the gas-phase dissociative electron attachment e⁻ + N2H2 → N2H⁻ (as loosely held pieces) + H, parent molecule: diazene | CCSD(T)//ωB97X-D3(BJ) (remark: not checked against measurements) | thermochemical threshold energy at 0 K: 1.49 eV
SF(g) + e⁻ → S(g) + F⁻(g) | r²SCAN-D4//ωB97X-D3(BJ) (remark: not checked against measurements) | thermochemical threshold energy at 0 K: 0.43 eV
gas-phase dissociative electron attachment e⁻ + InH3(SMe2) → InH2(SMe2)⁻ + H | PBE0-D3(BJ)//ωB97X-D3(BJ) (remark: not checked against measurements) | thermochemical threshold energy at 0 K: 1.97 eV
gas-phase dissociative electron attachment e⁻ + HfMe4 → HfMe3 + CH3⁻ | B2GP-PLYP-D3(BJ)//ωB97X-D3(BJ) (remark: not checked against measurements) | thermochemical threshold energy at 0 K: 3.55 eV
the gas-phase dissociative ionization e⁻ + InMe(tBu) → InMe⁺ + tBu + 2 e⁻ | B2GP-PLYP-D3(BJ)//ωB97X-D3(BJ) (remark: not checked against measurements) | thermochemical threshold energy at 0 K: 7.97 eV
gas-phase DEA channel BBr3(py) + e⁻ → Br⁻ + BBr2(py), py: pyridine | r²SCAN-D4//ωB97X-D3(BJ) (remark: not checked against measurements) | thermochemical threshold energy at 0 K: -0.49 eV
gas-phase ion-pair dissociation e⁻ + MnO(OH) → Mn(OH)⁺ + O⁻ + e⁻ | CCSD(T)//ωB97X-D3(BJ) (remark: not checked against measurements) | thermochemical threshold energy at 0 K: 10.23 eV
the gas-phase dissociative electron attachment e⁻ + CoO(OH) → CoO⁻ + OH | B2GP-PLYP-D3(BJ)//ωB97X-D3(BJ) (remark: not checked against measurements; a ground state's spin is unsure) | thermochemical threshold energy at 0 K: 2.62 eV